Simulation summary

Rb2IrO2F4 (110) surface (No. 12), 5.2 Å thick film
functional: LDA
mean density of states in a window of roughly ±0.2 eV centred on EF: 0.593 states/eV per atom
spin polarisation near the Fermi level: 98.05 %
maximum local spin moment: 0.396 μB

lanthanum orthoantimonate (No. 15)
functional: r²SCAN
median energy of optical excitations: 9.253 eV